DFT results

Calculations on Ti3C (P42/mnm) with DFT (r2SCAN) yield a D$_{calc}$ of 4.45 g/cm^3, an E$_{coh}$ of 5.89 eV atom⁻¹ and a DOS at the Fermi level of 0.731 per eV per atom.
Calculations on Ca$_{2}$OClF (I$\bar{4}$m2) with DFT (r2SCAN) yield a D$_{calc}$ of 2.68 g/cm^3, a formation energy ΔE$_{cp}$ relative to the most competing phases of 160 meV atom⁻¹ and an E$_{coh}$ of 5.08 eV atom⁻¹.
With DFT (r2SCAN), we obtain for Hg$_{2}$SiSF$_{6}$ (I$\bar{4}$2d) (no spin) a D$_{calc}$ of 6.63 g/cm^3 and an E$_{coh}$ of 3.65 eV atom⁻¹.
With r²SCAN+rVV10, we obtain for Si$_{2}$Sb$_{3}$ (P$\bar{3}$m1) a D$_{calc}$ of 4.75 g/cm^3, a formation energy ΔE$_{cp}$ relative to the most competing phases of 127 meV atom⁻¹, an E$_{coh}$ of 3.48 eV atom⁻¹ and a DOS at the Fermi level of 0.04 per eV per atom.
Calculations on AuGe2BO6 (P1) (no spin) with DFT (r2SCAN) yield a D$_{calc}$ of 4.93 g/cm^3 and an E$_{coh}$ of 5.08 eV atom⁻¹.
Calculations on NaLiS (sodium lithium sulfide) (P6$_{3}$/mmc) with r²SCAN+rVV10 yield a D$_{calc}$ of 1.98 g/cm^3, a formation energy ΔE$_{cp}$ relative to the most competing phases of 51 meV atom⁻¹ and an E$_{coh}$ of 3.30 eV atom⁻¹.
With r²SCAN+U, we obtain for CuBeO2 (Pna21) a D$_{calc}$ of 4.95 g/cm^3 and a formation energy ΔE$_{cp}$ relative to the most competing phases of 154 meV atom⁻¹.
With r²SCAN+rVV10, we obtain for YCuSe$_{2}$ (yttrium copper selenide) (P3m1) a D$_{calc}$ of 5.66 g/cm^3, a formation energy ΔE$_{cp}$ relative to the most competing phases of 14 meV atom⁻¹ and an E$_{coh}$ of 4.89 eV atom⁻¹. As measured, YCuSe2 (trigonal, P-3) has a density of 5.57 g/cm³ (X-ray).
With DFT (r2SCAN), we obtain for Na$_{2}$Mg$_{3}$Pb$_{2}$ intermetallic (C2/m) a D$_{calc}$ of 4.70 g/cm^3, a formation energy ΔE$_{cp}$ relative to the most competing phases of 38 meV atom⁻¹, an E$_{coh}$ of 2.04 eV atom⁻¹ and a DOS at the Fermi level of 0.19 per eV per atom.
With DFT (r2SCAN), we obtain for Ta4Si3 (Fmmm) a D$_{calc}$ of 12.20 g/cm^3, a formation energy ΔE$_{cp}$ relative to the most competing phases of 207 meV atom⁻¹, an E$_{coh}$ of 6.97 eV atom⁻¹ and a DOS at the Fermi level of 0.46 per eV per atom.
Calculations on ScSbF6 (Pna21) with DFT (r2SCAN) yield a D$_{calc}$ of 3.71 g/cm^3, a formation energy ΔE$_{cp}$ relative to the most competing phases of 14 meV atom⁻¹ and an E$_{coh}$ of 4.84 eV atom⁻¹.
With r²SCAN+rVV10, we obtain for NdFeTe3 (P4/nmm) a D$_{calc}$ of 6.71 g/cm^3, a formation energy ΔE$_{cp}$ relative to the most competing phases of 70 meV atom⁻¹ and a DOS at the Fermi level of 0.20 per eV per atom.
Calculations on Co9Ge4B2 (I-42m) with DFT (r2SCAN) yield a D$_{calc}$ of 8.73 g/cm^3, a formation energy ΔE$_{cp}$ relative to the most competing phases of 25 meV atom⁻¹, an E$_{coh}$ of 4.80 eV atom⁻¹ and a DOS at the Fermi level of 0.40 per eV per atom.
Calculations on Ca$_{3}$O$_{2}$ (calcium oxide) (P4/nmm) with DFT (r2SCAN) yield a D$_{calc}$ of 2.73 g/cm^3, a formation energy ΔE$_{cp}$ relative to the most competing phases of 45 meV atom⁻¹, an E$_{coh}$ of 4.92 eV atom⁻¹ and a DOS at the Fermi level of 0.04 per eV per atom.
With DFT (r2SCAN), we obtain for CaMnO$_{5}$As (C2/c) a D$_{calc}$ of 4.34 g/cm^3, a formation energy ΔE$_{cp}$ relative to the most competing phases of -10 meV atom⁻¹ and an E$_{coh}$ of 5.02 eV atom⁻¹.
With rev-vdW-DF2, we obtain for Pd$_{3}$Sc$_{2}$S$_{6}$ (palladium scandium sulfide) (P6$_{3}$/mmc) a D$_{calc}$ of 4.14 g/cm^3 and a formation energy ΔE$_{cp}$ relative to the most competing phases of 182 meV atom⁻¹.
Calculations on PtSr$_{5}$C$_{2}$S$_{2}$ (Cm) with DFT (r2SCAN) yield a D$_{calc}$ of 4.19 g/cm^3, a formation energy ΔE$_{cp}$ relative to the most competing phases of 115 meV atom⁻¹, an E$_{coh}$ of 4.71 eV atom⁻¹ and a DOS at the Fermi level of 0.07 per eV per atom.
With DFT (r2SCAN), we obtain for CaNdNi$_{6}$ intermetallic (R$\bar{3}$m) a D$_{calc}$ of 7.70 g/cm^3, a formation energy ΔE$_{cp}$ relative to the most competing phases of 7 meV atom⁻¹ and a DOS at the Fermi level of 0.65 per eV per atom.
With DFT (r2SCAN), we obtain for Nb$_{6}$C (niobium carbide) (P4/mmm) a D$_{calc}$ of 8.25 g/cm^3, a formation energy ΔE$_{cp}$ relative to the most competing phases of 84 meV atom⁻¹, an E$_{coh}$ of 6.77 eV atom⁻¹ and a DOS at the Fermi level of 0.78 per eV per atom.
With DFT (r2SCAN), we obtain for RaOs2O6 (P-31m) a D$_{calc}$ of 8.19 g/cm^3, a formation energy ΔE$_{cp}$ relative to the most competing phases of -10 meV atom⁻¹ and an E$_{coh}$ of 5.50 eV atom⁻¹.
With r²SCAN+rVV10, we obtain for Y2MgTe4 (C222) (no spin) a D$_{calc}$ of 5.27 g/cm^3 and an E$_{coh}$ of 4.41 eV atom⁻¹.
Calculations on NiMn2Te4 (P21/c) with r²SCAN+rVV10 yield a D$_{calc}$ of 5.69 g/cm^3, a formation energy ΔE$_{cp}$ relative to the most competing phases of 95 meV atom⁻¹ and an E$_{coh}$ of 3.46 eV atom⁻¹.
Calculations on ScMg$_{3}$TiSb$_{4}$ (scandium magnesium titanium antimonide) (R3m) with r²SCAN+rVV10 yield a D$_{calc}$ of 4.84 g/cm^3, a formation energy ΔE$_{cp}$ relative to the most competing phases of 136 meV atom⁻¹, an E$_{coh}$ of 3.38 eV atom⁻¹ and a DOS at the Fermi level of 0.20 per eV per atom.
With r²SCAN+rVV10, we obtain for Ni$_{3}$P$_{2}$ (nickel phosphide) (I4/mmm) (no spin) a D$_{calc}$ of 6.04 g/cm^3, an E$_{coh}$ of 4.84 eV atom⁻¹ and a DOS at the Fermi level of 0.624 per eV per atom.
Calculations on SrGe$_{2}$ (strontium germanide) (R$\bar{3}$m) with DFT (r2SCAN) yield a D$_{calc}$ of 4.85 g/cm^3, an E$_{coh}$ of 3.72 eV atom⁻¹ and a DOS at the Fermi level of 0.129 per eV per atom.
Calculations on PtAlCrSe$_{4}$ (platinum aluminum chromium selenide) (P3m1) with r²SCAN+rVV10 yield a D$_{calc}$ of 6.51 g/cm^3, a formation energy ΔE$_{cp}$ relative to the most competing phases of 87 meV atom⁻¹, an E$_{coh}$ of 4.19 eV atom⁻¹ and a DOS at the Fermi level of 0.16 per eV per atom.
Calculations on MnFeGe (manganese iron germanide) (P$\bar{3}$m1) with DFT (r2SCAN) yield a D$_{calc}$ of 7.74 g/cm^3, a formation energy ΔE$_{cp}$ relative to the most competing phases of 97 meV atom⁻¹, an E$_{coh}$ of 3.98 eV atom⁻¹ and a DOS at the Fermi level of 0.57 per eV per atom.
Calculations on Sr$_{3}$RuO$_{5}$ (strontium ruthenium oxide) (C2/c) with DFT (r2SCAN) yield a D$_{calc}$ of 5.64 g/cm^3, a formation energy ΔE$_{cp}$ relative to the most competing phases of 29 meV atom⁻¹ and an E$_{coh}$ of 5.34 eV atom⁻¹.
Calculations on MgSiO3 (P63/mmc) (no spin) with DFT (r2SCAN) yield a D$_{calc}$ of 3.59 g/cm^3 and an E$_{coh}$ of 5.75 eV atom⁻¹. Experiment gives MgSiO3 (phase not stated) a density of 3.192 g/cm³ (298 K).
With r²SCAN+rVV10, we obtain for La$_{2}$BiS$_{5}$ (lanthanum bismuth sulfide) (P2$_{1}$/c) a D$_{calc}$ of 5.28 g/cm^3, a formation energy ΔE$_{cp}$ relative to the most competing phases of 80 meV atom⁻¹ and an E$_{coh}$ of 4.98 eV atom⁻¹.
Calculations on TeO2 (P42/mnm) with r²SCAN+rVV10 yield a D$_{calc}$ of 6.15 g/cm^3, a formation energy ΔE$_{cp}$ relative to the most competing phases of 332 meV atom⁻¹ and an E$_{coh}$ of 3.52 eV atom⁻¹. Experiment gives TeO2 (P41212) a density of 6.02 g/cm³ (298 K) and a cohesive energy of 3.57 eV per atom (heats of formation).
With DFT (r2SCAN), we obtain for YFeOs intermetallic (Cmcm) a D$_{calc}$ of 10.66 g/cm^3, a formation energy ΔE$_{cp}$ relative to the most competing phases of 29 meV atom⁻¹, an E$_{coh}$ of 5.84 eV atom⁻¹ and a DOS at the Fermi level of 0.60 per eV per atom.